Computed values

When HgNaSbTe4 [I-4] is calculated with DFT-LDA, the formation energy is -0.1 eV/atom.
We ran PET-MAD-S 1.6 (machine-learned potential) on ordered Mg0.75Zn0.25Te [R-3m] and found that its formation energy is -0.8 eV/atom.
When Cd3ZnSe2Te2 [Cmm2] is calculated with LAK (remark: doubtful: it includes the strain energy of another functional's geometry), the formation energy is -0.7 eV/atom.
When Zn5S4Te [P3m1] is calculated with r²SCAN, the formation energy is -0.9 eV/atom.
We ran AM05 on Mo2HfTaP4 [Amm2] and found that its formation energy is -0.9 eV/atom.
When Ni2Pt2W [C2/m] is calculated with RPA@r²SCAN, the formation energy is -0.2 eV/atom.
When SnW [P6/mmm] is calculated with HSE (remark: doubtful: it includes the strain energy of another functional's geometry), the formation energy is 0.4 eV/atom.
We ran GGA-PBEsol on Zr4CP3 [Pm-3m] and found that its formation energy is -1.1 eV/atom.
When SnCs2GeF2Br4 [Pm] is calculated with DFT-LDA, the formation energy is -2.0 eV/atom.
When PtRu2Ta [I-4m2] is calculated with HSE, the formation energy is -0.5 eV/atom.
We ran PET-OMat-S (machine-learned potential) on AlPbP [P3m1] and found that its formation energy is -0.2 eV/atom.
We ran SevenNet-l3i5 (machine-learned potential) on IrSrF6 [R-3] and found that its formation energy is -2.5 eV/atom.
When Zn3Mg2Se4Te [Imm2] is calculated with PET-MAD-S 1.6+D3(BJ) (machine-learned potential), the formation energy is -1.0 eV/atom.
We ran SevenNet-l3i5 (machine-learned potential) on TiHf2SiC4 [P3m1] and found that its formation energy is -0.2 eV/atom.
We ran HSE on Zn2Mg2BeTe5 [R3m] and found that its formation energy is -0.7 eV/atom.
We ran DFT-LDA on BiSbSTe2 [C2/m] (remark: doubtful: it includes the strain energy of another functional's geometry) and found that its formation energy is -0.2 eV/atom.
When ZrScGe4 [F-43m] is calculated with DFT-LDA, the formation energy is -0.2 eV/atom.
We ran rSCAN on AlInSc2N4 [C2/m] (remark: doubtful: it includes the strain energy of another functional's geometry) and found that its formation energy is -1.4 eV/atom.
When CuPtCo [P4/nmm] is calculated with HSE, the formation energy is -0.2 eV/atom.
When VCu2AuSe4 [P-42m] is calculated with BLYP, the formation energy is -0.4 eV/atom.
We ran GGA-PBEsol on B6PAs3Sb2 [P3m1] and found that its formation energy is 0.1 eV/atom.
When SrPtSb-type PtBaAs is calculated with r²SCAN-L, the formation energy is -1.1 eV/atom.
When In7As3Sb4 [R3m] is calculated with r²SCAN+D3(BJ) (remark: doubtful: it includes the strain energy of another functional's geometry), the formation energy is -0.3 eV/atom.
We ran DFT-LDA on SnZn2Se2S2 [C2] and found that its formation energy is -0.6 eV/atom.